Computed values

formula  symmetry  theory  remark  energy of mixing from Cu and Co in the Fm-3m structure [meV/atom]
CuCo  P4/mmm, No. 123  MEAM (force field)  doubtful: the cell and its end members may not have kept one structure  172.2